Simulation summary

Within TASK, a Ga dangling bond (backed by two As and one O) with Si in place of the Ga near the interface of Al2O3 on cation-terminated In0.5Ga0.5As(001) (0.4 Å below interface 1 on the In0.5Ga0.5As side, top Al2O3/cation-terminated In0.5Ga0.5As(001) interface) (remark: one site in one model; one charge is only metastable; a nearby site is lower; a lower state of another sort isn't counted; the same calculation in HSE06 missed its lab check) is found to have a (0/-2) charge transition level above the VBM of In0.5Ga0.5As of 1.44 eV.